Calculated properties

| crystal | system | theory | remark | reaction energy (from the separated reactants to the adsorbed products) [eV] |
|---|---|---|---|---|
| bare Mo(110) slab | reaction [C5H13O2Si]* + Mo(NtBu)2(NMe2)2 → NMe2* + [C5H13O2Si]Mo(NtBu)2(NMe2)* (Mo(NtBu)2(NMe2)2 = bis(tert-butylimido)bis(dimethylamido)molybdenum) at a full inhibitor layer of trimethoxy(propyl)silane (bound by Si(nPr)(OMe)3 → SiC5H13O2* + CH2O* + ½ H2; 2.0 per nm²), 1.54 nm² cell | r²SCAN+rVV10 | not checked against measurements | 1.32 |